DFT-r2SCAN predicts that orthorhombic Sr₃Zn₂O₅ [No. 71] has an electron effective mass of 0.37 electron masses.

PET-OMAD-S+D3(BJ) (machine-learned potential) gives rhombohedral CuF₃ [No. 167] (-2.4% isotropic strain within the (101̄0) plane) a volume of 11.1 Å³ per atom.

PET-OMat-S (machine-learned potential) predicts that monoclinic MgSnO₃ [No. 11] (uniaxial [010] strain of -1.6%) (remark: without LO-TO splitting) has a highest zone-center phonon of 682 cm⁻¹.

DFT-HSE06 gives tetragonal BaO2 [I4/mmm] a calculated smallest direct gap of 3.904 eV.

HISS predicts that monoclinic InGa₂BPN₃ [No. 8] has a calculated smallest direct gap of 1.299 eV and a hole mass (harmonic mean over directions) of 0.307 m_e.

DFT-PBEsol gives trigonal SnSiC [No. 164] (uniaxial [11̄00] strain of -3%) a lowest optical phonon at the zone centre (negative if imaginary) of 68.44 cm⁻¹.

DFT-HSE06 gives trigonal NaRhS₂ [No. 164] (uniaxial [112̄0] strain of +1%) a calculated band gap of 2.08 eV.

DFT-PBEsol predicts that Hf2Co [P-3m1] (remark: doubtful: the cell is unstable against strain in DFT) has an elastic constant C11 of 85.30 GPa, an elastic constant C12 of 226.2 GPa, an elastic constant C13 of 116.9 GPa, an elastic constant C33 of 145.9 GPa and an elastic constant C44 of 22.66 GPa.

DFT-PBEsol gives monoclinic Zr₄CuPd₃Al₄ [No. 10] a formation energy of -0.67 eV per atom.

DFT-HSE06 predicts that monoclinic SrTa₂S₅O [No. 8] (uniaxial [001] strain of -1%) has a calculated band gap of 2.11 eV.

DFT-r2SCAN predicts that orthorhombic Ca₂PdO₄ [No. 65] has a static dielectric constant of 10.3.

MACE-MPA-0 (machine-learned potential) gives TaMn4Ru [F-43m] (-2% biaxial strain in the (111) plane) a lowest optical phonon at the zone centre (negative if imaginary) of -30.29 cm⁻¹.

DFT-r2SCAN predicts that orthorhombic LuO₃ [No. 63] (biaxially strained by +2% in the (001) plane, cell otherwise fixed) has a density of states within about 0.2 eV of the Fermi level of 1.055 states/eV per atom, an energy relative to the unstrained cell of 5.570 meV/atom and a mean in-plane stress, positive in tension of 3.909 GPa.

PET-OMat-S (machine-learned potential) predicts that hexagonal BaPtZn [No. 194] has a formation energy of -0.65 eV per atom.

DFT-r2SCAN predicts that Sn2Ge3Si3 [Cm] has a formation energy of 0.08 eV per atom.

SevenNet-0+D3(BJ) (machine-learned potential) predicts that cubic Sn₆SiO₈ [No. 216] (shear strain of +3.38% between the [110] and [001] directions) has an energy relative to the unstrained cell of 0.363 meV/atom and a shear stress of 0.709 GPa.